## monoclinic CaPbHfTiO₆ (space group Pm)
r2SCAN results
remark: doubtful: it includes the strain energy of another functional's geometry
ΔE_mix vs. Pmm2 CaPbTi₂O₆ and Pmm2 CaPbHf₂O₆: 7.310 meV per atom